Calculated properties

NiAl(001)/BaTiO3(001)/NiAl(001) capacitor (P4mm film, Ni-terminated electrodes) under short-circuit boundary conditions, 16 cation planes thick, ending in TiO2 below and BaO above, CsCl-type NiAl strained to fit the film, abrupt single-domain model, polarized toward the top interface, reached by spontaneous reversal from the opposite polarity, at the interface that the polarization points toward
functional: r2SCAN+rVV10
remark: not checked against measurements
areal density of contacts from the film's Ba to the electrode's Ni: 31.8 per nm²
shortest length of contacts from the film's Ba to the electrode's Ni: 2.85 Å
mean length of contacts from the film's Ba to the electrode's Ni: 3.68 Å